DFT results

Al2 N1 P5 Si2 Sr2 (P1, no. 1) was studied in DFT (r2SCAN) (remark: doubtful: the cell and its end members may not have kept one structure), where its ΔE_mix vs. P21 SrAlSiN₃ and P21 SrAlSiP₃ equals 37.05 meV/atom.